[r²SCAN0] RbZnAs in P4/nmm, No. 129: calculated smallest direct gap = 1.557 eV